Calculated properties

Mo-site Be in amorphous MoN, mean over sites by r²SCAN (remark: not checked against measurements; a learned potential made the glass; other atoms move most in some hops; sites were chosen for an easy hop of the host's atom) => barrier to hop into a neighbouring Mo vacancy 0.72 eV